VCuAs (vanadium copper arsenide) (space group P4/nmm) by WC => DOS within ~0.4 eV of E$_{F}$ 0.590 states/eV per atom
Bi$_{3}$S$_{3}$Se$_{2}$ (space group I4/mmm) by HSE06+D3(BJ) (remark: doubtful: this method may have relaxed the cell to another structure than the given one) => DOS within ~0.4 eV of E$_{F}$ 0.258 states/eV per atom
intermetallic Ba$_{2}$FeGa (space group R3m) by GGA-PBEsol => DOS within ~0.4 eV of E$_{F}$ 1.415 states/eV per atom, maximum local spin moment 2.104 μB
intermetallic TiRhAg$_{2}$Al$_{8}$ (space group P422) by GGA-PBEsol => DOS within ~0.4 eV of E$_{F}$ 0.447 states/eV per atom
TaZrSi (tantalum zirconium silicide) (space group I4/mmm) by r²SCAN => DOS within ~0.4 eV of E$_{F}$ 0.580 states/eV per atom, maximum zone-centre phonon frequency ω$_{max}$ of the modelled cell 396.2 cm⁻¹
Nb$_{6}$CN$_{2}$ (space group P-31m) by r²SCAN => DOS within ~0.4 eV of E$_{F}$ 0.350 states/eV per atom, maximum zone-centre phonon frequency ω$_{max}$ of the modelled cell 641.5 cm⁻¹, formation energy referenced to the P-31m phases of Nb$_{2}$N and Nb$_{2}$C -8.282 meV atom⁻¹
pyrite-type PtSb2 (space group Pa-3), -2.25% biaxial strain in the (001) plane, other dimensions held by mBEEF => DOS within ~0.4 eV of E$_{F}$ 0.125 states/eV per atom, E(ε) − E(0) 23.54 meV atom⁻¹, avg. in-plane stress (+ = tension) -8.040 GPa
Ti$_{4}$Ta$_{4}$SiGe$_{3}$ (space group Amm2), (100)-plane biaxial strain: +2.4% by GGA-PBEsol => DOS within ~0.4 eV of E$_{F}$ 0.629 states/eV per atom, E(ε) − E(0) 21.69 meV atom⁻¹, avg. in-plane stress (+ = tension) 8.334 GPa
intermetallic CrRu$_{2}$Pb (space group R-3m) by GGA-PBEsol => DOS within ~0.4 eV of E$_{F}$ 0.553 states/eV per atom, shear modulus (VRH average) 94.71 GPa, modulus of elasticity (Hill average) 247.4 GPa, C$_{11}$ 351.9 GPa, C$_{12}$ 152.0 GPa, C$_{13}$ 134.3 GPa
Ba3InO (space group Pm-3m) by HSE06 => DOS within ~0.4 eV of E$_{F}$ 0.699 states/eV per atom
LaLuAg$_{2}$Cu$_{2}$Zn$_{6}$ (space group Imm2), (010)-plane biaxial strain: -1.6% by HSE06 => DOS within ~0.4 eV of E$_{F}$ 0.376 states/eV per atom, E(ε) − E(0) 4.666 meV atom⁻¹, avg. in-plane stress (+ = tension) -2.723 GPa
intermetallic Co$_{2}$NiPt$_{3}$Cu$_{6}$ (space group C2/m) by r²SCAN => DOS within ~0.4 eV of E$_{F}$ 0.568 states/eV per atom, spin polarization near E$_{F}$ -43.73 %, maximum zone-centre phonon frequency ω$_{max}$ of the modelled cell 268.1 cm⁻¹, maximum local spin moment 2.037 μB, formation energy referenced to the R-3m phases of CoPtCu$_{2}$ and NiPtCu$_{2}$ 8.052 meV atom⁻¹